Crystal & Space group & Method & Result \\
\hline
olivine-type Mg$_{2}$SnSe$_{4}$ & - & r2SCAN+rVV10 & net spin moment 0.00 μ_B/atom \\
RbPt2S3 & R-3m & HSE & computed smallest direct gap 2.25 eV; computed E$_{g}$^SOC 2.14 eV; density 6.42 g/cm³; decomposition energy (negative if stable) -57 meV/atom \\